Simulation summary

| compound | space group | system | theory | remark | result | experiment |
|---|---|---|---|---|---|---|
| BaSrMnTeO6 | F-43m | - | r2SCAN | not the ground state | enthalpy of formation -2.31 eV per atom | - |
| K2CaTe2 | Ibam | - | CAM-B3LYP | - | calculated smallest valence-to-conduction band gap at the same k-point 5.783 eV | - |
| MnFe | P4/mmm | - | PET-OMAD-S (machine-learned potential) | - | transverse wave speed c_T in a polycrystalline solid 4.117 km s⁻¹; θ_D from elastic constants 631.2 K | - |
| MgLaNi2P2 | P-3m1 | -1% biaxial strain in the (11-20) plane | r2SCAN | - | strain perpendicular to the (11-20) plane 0.710 % | - |
| Ca4As2ClI | R-3m | - | LDA | - | θ_D from elastic constants 285.1 K | - |
| Li2InGaS4 | I-4 | - | HSE06 | - | calculated E_gap 3.69 eV | - |
| Mg2YPt2 | I4/mmm | - | HSE06 | - | lowest zone-center optical phonon frequency (negative if imaginary) 82.98 cm^-1 | - |
| Sr4MgSe5 | R-3m | - | r2SCAN | - | calculated smallest valence-to-conduction band gap at the same k-point 3.093 eV | - |
| BaGa2Si2 | P-3m1 | on the lattice of BaAl2Si2 | HSE06 | - | calculated E_gap 0.00 eV | - |
| h-BN | P63/mmc | -0.75% uniaxial strain along [1-100] | TASK | - | calculated E_gap 5.82 eV | unstrained BN (h-BN, P63/mmc): band gap = 6.1 eV |
| TiPd3Si8 | Pm-3m | - | PBEsol | - | enthalpy of formation -0.20 eV per atom | - |
| K2ScInO4 | P2/m | on the lattice of K2TlInO4 | G0W0+BSE | - | refractive index at 589 nm including excitonic effects 1.976 | - |
| K2CaMgAs2 | P-4m2 | - | r2SCAN | without LO-TO splitting | highest optical phonon frequency at Γ 259 cm^-1 | - |
| ScNi4Cu | F-43m | - | r2SCAN | - | unit-cell parameter a 6.645 angstrom; mass per unit volume 7.771 g/cm³; mean nearest-neighbor separation 2.475 angstrom; d_min(Ni–first shell) 2.335 angstrom; distance from Ni to its farthest first-shell neighbor 2.363 angstrom | - |
| Pt2SSe2Te | P3m1 | - | BEEF-vdW | - | atomic volume 24.4 Å³/atom | - |
| Zr5VAu2 | P-4m2 | - | PBEsol | not the ground state; without LO-TO splitting | highest optical phonon frequency at Γ 256 cm^-1 | - |